| Crystal | Symmetry | Functional | Computed band-gap energy [eV] | experiment |
|---|---|---|---|---|
| InCuP<sub>2</sub>Se<sub>6</sub> | P-31c, trigonal | HSE06 | 1.27 | - |
| Al<sub>3</sub>B<sub>2</sub>P<sub>5</sub>O<sub>20</sub> | C2, monoclinic | HSE06 | 8.10 | - |
| AgK<sub>2</sub>As | Cmcm, orthorhombic | PBE | 1.08 | - |
| cubic perovskite SnBaO<sub>3</sub> | - | DD-r²SCANH with spin-orbit coupling | 3.71 | band gap 2.99 eV (cubic perovskite, single crystal, 297 K, indirect, optical transmission) |